{"formula": "SrNiTeO6", "sg": "P312", "case": "holes", "xc": "r2SCAN+U + spin-orbit coupling", "remark": "The holes are so heavy that they may hop rather than move in bands, which the calculation assumes", "S (300 K, doping 1e+18 cm⁻³) [uV/K]": 738, "S (300 K, doping 1e+19 cm⁻³) [uV/K]": 540, "S (300 K, doping 1e+20 cm⁻³) [uV/K]": 346, "S (300 K, doping 1e+21 cm⁻³) [uV/K]": 170}
{"formula": "Sn2Al2S5", "sg": "Pna2_1", "xc": "r²SCAN", "C44 [GPa]": 25.0, "C55 [GPa]": 12.8, "C66 [GPa]": 10.6}
{"formula": "rhombohedral AgSbTe2", "case": "Sb 3d core level, reference: antimony, in space group 166", "xc": "r²SCAN", "electron binding energy with the Fermi level taken as zero [eV]": 528.41, "XPS chemical shift [eV]": 0.21, "initial-state component of the XPS chemical shift [eV]": 0.27, "screening contribution to the core-level shift [eV]": -0.06}
{"formula": "Ca3C3Cl2", "sg": "Cmcm", "xc": "r²SCAN", "atomic volume [Å³ per atom]": 18.5}
{"formula": "Cr2MnSe4", "sg": "C2/m", "xc": "r²SCAN", "remark": "without LO-TO splitting", "maximum zone-center phonon frequency (no LO-TO splitting) [cm^-1]": 279}
{"formula": "AlGaCu2Te4", "sg": "I-4", "xc": "r2SCAN + spin-orbit coupling", "remark": "The undoped crystal's own electrons and holes change the coefficient by 10 μV/K or more up to 10¹⁸ per cm³ at 900 K, and the second set's often at heavier doping and lower temperature too. Those values hang on the gap, and on giving electrons and holes the same relaxation time. r2SCAN usually makes a gap too narrow. HSE06 gives these bands a gap of 1.39 eV", "σ_a/τ (undoped, 600 K) [×10¹⁸ per Ω m s]": 0.0014, "σ_a/τ (undoped, 900 K) [×10¹⁸ per Ω m s]": 0.041, "c-axis electrical conductivity per relaxation time σ/τ of the undoped material at 600 K [×10¹⁸ per Ω m s]": 0.0013, "c-axis electrical conductivity per relaxation time σ/τ of the undoped material at 900 K [×10¹⁸ per Ω m s]": 0.037}
{"formula": "IrAgS2", "sg": "P2_1/m", "case": "at T = 300 K", "xc": "r²SCAN", "intragrain lattice thermal conductivity along a for a grain size of 100 nm [W/(m·K)]": 9.5, "lattice thermal conductivity κ_L of an individual 100 nm crystallite along the b axis [W/(m·K)]": 10, "c-axis κ_ph within one 100 nm crystallite [W/(m·K)]": 5.6}
{"formula": "ReO3Cl", "sg": "P2_1/c", "xc": "r2SCAN+rVV10", "average frequency weighted by the Re partial VDOS [cm^-1]": 177, "average frequency weighted by the O partial VDOS [cm^-1]": 474, "average frequency weighted by the Cl partial VDOS [cm^-1]": 203}
{"formula": "ErAsTe", "sg": "Pnma", "case": "at T = 300 K", "xc": "r²SCAN", "median phonon MFP for thermal transport [nm]": 25, "median v_g of heat-carrying phonons [km s⁻¹]": 2.0, "median τ_ph (heat carriers) [ps]": 12}
{"formula": "AlGaO3", "sg": "Pna2_1", "xc": "r²SCAN", "rms atomic displacement of gallium per Cartesian direction at 0 K [Å]": 0.035, "rms atomic displacement of aluminum per Cartesian direction at 0 K [Å]": 0.044, "rms atomic displacement of oxygen per Cartesian direction at 0 K [Å]": 0.051}
{"formula": "AlScCO", "sg": "P6_3mc", "case": "electrons", "xc": "HSE06 + spin-orbit coupling", "S (300 K, doping 1e+18 cm⁻³) [uV/K]": -576, "S (300 K, doping 1e+19 cm⁻³) [uV/K]": -378, "S (300 K, doping 1e+20 cm⁻³) [uV/K]": -192, "S (300 K, doping 1e+21 cm⁻³) [uV/K]": -70}
{"formula": "Ca3Al3TaSi2O14", "sg": "P321", "case": "electrons", "xc": "HSE06 + spin-orbit coupling", "S (300 K, doping 1e+18 cm⁻³) [uV/K]": -738, "S (300 K, doping 1e+19 cm⁻³) [uV/K]": -540, "S (300 K, doping 1e+20 cm⁻³) [uV/K]": -344, "S (300 K, doping 1e+21 cm⁻³) [uV/K]": -155}